When BaSn2S3 [I4/mmm] is calculated with AM05, the ΔEf is -1.01 eV per atom.

When hexagonal ordered Ga0.5Al0.5S [P-6m2] is calculated with LDA, the ΔEf is -0.85 eV per atom.

We ran AM05 on orthorhombic W2B3 [Imm2] (remark: doubtful: it includes the strain energy of another functional's geometry) and found that its ΔEf is -0.40 eV per atom.

When tetragonal Mn6FeCoNi4 [I4/mmm] is calculated with PBEsol, the ΔEf is 0.07 eV per atom.